Computed values

| Formula | Symmetry | Method | Calculated smallest direct gap [eV] |
|---|---|---|---|
| MgTl2SiSe4 | I-42m | HSE06 | 1.307 |
| Mg2ZnO3 | Cmmm | r2SCAN | 4.155 |